Calculated properties

[r2SCAN] ordered Hf₀.₅Zr₀.₅O₂ (#65), substitutional Si on the O site, Wyckoff 4g, CN = 1 (Hf) + 2 (Zr), ⟨d⟩ = 2.10 Å: nearest-neighbour Si–O distance, charge state +6 = 1.64 angstrom, silicon displacement from the lattice site in the +6 charge state = 1.85 angstrom, nearest-neighbour Si–O distance, charge state +4 = 1.71 angstrom, silicon displacement from the lattice site in the +4 charge state = 1.73 angstrom, nearest-neighbour Si–O distance, charge state 0 = 1.78 angstrom, silicon displacement from the lattice site in the 0 charge state = 1.04 angstrom